{"formula": "ferroelectric LiNbO3", "sg": "R3c", "case": "Na on Li's site, with the pure elements as reservoirs", "xc": "rev-vdW-DF2 with HSE06 band edges", "remark": "not checked against measurements", "formation energy (EF = Eg/2) [eV]": 0.88, "stable charge state q at midgap EF [e]": 0.00}
{"formula": "YAl3N4", "sg": "Cm", "case": "magnesium-for-aluminum substitution (Mg(Al)), ordered alloy, Wyckoff position 2a, coordinated by 4 N at an average distance of 1.95 Å, chemical potentials referenced to the elemental phases", "xc": "HSE", "remark": "not checked against measurements", "formation energy (EF = Eg/2) [eV]": 1.55, "stable charge state q at midgap EF [e]": -1, "E_form at the VBM (q = +1) [eV]": 1.72, "E_form at the VBM (q = -1) [eV]": 3.42}
{"formula": "anatase TiO2", "case": "tungsten in an interstitial position (W(i)), each chemical potential set to the energy per atom of the pure element", "xc": "r2SCAN with HSE06 band edges", "remark": "a lower state may be missing; an unsure finite-size correction; not checked against measurements", "formation energy (EF = Eg/2) [eV]": -4.71, "stable charge state q at midgap EF [e]": 6}
{"formula": "monoclinic As2Te3", "case": "magnesium-for-arsenic substitution (Mg(As)), Wyckoff position 4i, 6-fold coordinated by Te at 2.88 Å on average, Δμi = 0 for all elements (elemental references)", "xc": "HSE", "remark": "not checked against measurements", "formation energy (EF = Eg/2) [eV]": -1.82, "stable charge state q at midgap EF [e]": -1, "E_form at the VBM (q = -1) [eV]": -1.44}
{"formula": "Zn2SnO4", "sg": "P4122", "case": "Pb on Zn's site, on the 4c site with 4 O neighbours at a mean 1.99 Å, with the pure elements as reservoirs", "xc": "r2SCAN with HSE06 band edges", "remark": "not checked against measurements", "formation energy (EF = Eg/2) [eV]": 1.59, "stable charge state q at midgap EF [e]": 1}
{"formula": "β-Si3N4", "case": "zinc in an interstitial position (Zn(i)), each chemical potential set to the energy per atom of the pure element", "xc": "rev-vdW-DF2 with HSE06 band edges", "remark": "a lower state may be missing; not checked against measurements", "formation energy (EF = Eg/2) [eV]": 3.52, "stable charge state q at midgap EF [e]": 0.00}
{"formula": "rutile MgF2", "sg": "P4_2/mnm", "case": "yttrium-for-magnesium substitution (Y(Mg)), each chemical potential set to the energy per atom of the pure element", "xc": "HSE", "remark": "a hybrid suits this metal reservoir poorly; not checked against measurements", "formation energy (EF = Eg/2) [eV]": -1.94, "stable charge state q at midgap EF [e]": 1, "E_form at the VBM (q = +1) [eV]": -6.67, "E_form at the VBM (q = 0) [eV]": 2.08}
{"formula": "wurtzite InN", "sg": "P6_3mc", "case": "silicon in an interstitial position (Si(i)), each chemical potential set to the energy per atom of the pure element", "xc": "r2SCAN with HSE06 band edges", "remark": "an unsure finite-size correction; a lower state may be missing; not checked against measurements", "formation energy (EF = Eg/2) [eV]": -1.12, "stable charge state q at midgap EF [e]": 4}
{"formula": "ceria (CeO2)", "sg": "Fm-3m", "case": "molybdenum in an interstitial position (Mo(i)), each chemical potential set to the energy per atom of the pure element", "xc": "rev-vdW-DF2 with HSE06 band edges", "remark": "a lower state may be missing; not checked against measurements", "formation energy (EF = Eg/2) [eV]": -0.74, "stable charge state q at midgap EF [e]": 2}
{"formula": "hexagonal La2O3", "case": "hydrogen-for-oxygen substitution (H(O)), at the 1a Wyckoff position, nearest neighbours 6 La + 6 O, d_avg = 2.94 Å, Δμi = 0 for all exchanged species, referenced to the pure elements", "xc": "rev-vdW-DF2 with HSE06 band edges", "remark": "a lower state may be missing; not checked against measurements", "formation energy (EF = Eg/2) [eV]": 3.84, "stable charge state q at midgap EF [e]": 1}
{"formula": "α-Al2O3", "sg": "R-3c", "case": "Er on Al's site, with the pure elements as reservoirs", "xc": "r2SCAN with HSE06 band edges", "remark": "the guest's 4f shell is frozen; not checked against measurements", "formation energy (EF = Eg/2) [eV]": 1.11, "stable charge state q at midgap EF [e]": 0.00}
{"formula": "B-Nb2O5", "case": "magnesium in an interstitial position (Mg(i)), each chemical potential set to the energy per atom of the pure element", "xc": "rev-vdW-DF2 with HSE06 band edges", "remark": "a lower state may be missing; not checked against measurements", "formation energy (EF = Eg/2) [eV]": -4.94, "stable charge state q at midgap EF [e]": 2}
{"formula": "As2Se3", "sg": "C2/m", "case": "interstitial B, with the pure elements as reservoirs", "xc": "HSE", "remark": "a lower state may be missing; not checked against measurements", "formation energy (EF = Eg/2) [eV]": 0.42, "stable charge state q at midgap EF [e]": 1, "E_form at the VBM (q = +3) [eV]": -0.62, "E_form at the VBM (q = +1) [eV]": -0.09, "E_form at the VBM (q = -3) [eV]": 2.97}
{"formula": "ZrO2", "sg": "P4_2/nmc", "case": "copper in an interstitial position (Cu(i)), each chemical potential set to the energy per atom of the pure element", "xc": "HSE", "remark": "a lower state may be missing; not checked against measurements", "formation energy (EF = Eg/2) [eV]": 2.65, "stable charge state q at midgap EF [e]": 1, "E_form at the VBM (q = +3) [eV]": -3.77, "E_form at the VBM (q = +2) [eV]": -2.61, "E_form at the VBM (q = +1) [eV]": -0.22, "E_form at the VBM (q = -1) [eV]": 10.07}
{"formula": "LiNbO3-type LiTaO3", "case": "ruthenium in an interstitial position (Ru(i)), each chemical potential set to the energy per atom of the pure element", "xc": "r2SCAN with HSE06 band edges", "remark": "a lower state may be missing; not checked against measurements", "formation energy (EF = Eg/2) [eV]": 1.59, "stable charge state q at midgap EF [e]": 3}
{"formula": "greenockite (CdS)", "case": "ruthenium-for-cadmium substitution (Ru(Cd)), each chemical potential set to the energy per atom of the pure element", "xc": "rev-vdW-DF2 with HSE06 band edges", "remark": "not checked against measurements", "formation energy (EF = Eg/2) [eV]": 2.90, "stable charge state q at midgap EF [e]": 1}